Simulation summary

Pb4S3Te in Cmmm; PET-MAD-S 1.6 (machine-learned potential); volume 29 Å³ per atom
Ag in Fm-3m, -1.5% biaxial strain in the (111) plane; DFT (r2SCAN) (remark: doubtful: the k-mesh, or the interpolation on it, may be too coarse); energy relative to the unstrained cell 4.580 meV/atom; mean in-plane stress, positive in tension -3.151 GPa